Simulation summary

Formula  Symmetry  Functional  Calculated minimum vertical band gap [eV]
ZrGeC2  P3m1  HSE06 hybrid DFT  2.005